Computed values

crystal  space group  system  functional  result
GaAlSSe2  Cc  -4.5% biaxial strain in the (001) plane  OFR2  strain energy per atom 34.79 meV per atom; average in-plane normal stress (+ tensile, − compressive) -5.531 GPa
HfAuAg  I4mm  -  HSE06 hybrid DFT  calculated bandgap 0.00 eV
TiSTe  P3̄m1  -  r2SCAN+rVV10  mean atomic volume 22.9 A^3/atom
Sc₄Au₃In  R3̄m  -  r2SCAN meta-GGA  mean atomic volume 20.1 A^3/atom